| compound | space group | case | method | result |
|---|---|---|---|---|
| RbFeGaF₆ | P312, trigonal | +1.2% [0001]/[11̄00] shear strain | PBE0 | maximum atom-resolved spin moment 3.635 μB |
| PbHgZnSe₃ | P3m1, trigonal | - | B3LYP | calculated band gap 1.61 eV |